{"formula": "monoclinic KSbS2", "sg": "P2_1/c", "xc": "r2SCAN+rVV10", "elastic shear modulus [GPa]": 11, "Young's modulus [GPa]": 28}
{"formula": "rhombohedral ZnInAsS", "sg": "R3m", "xc": "r2SCAN", "lattice thermal conductivity along the most conductive direction at room temperature (BTE, r2SCAN) [W/m·K]": 7.63}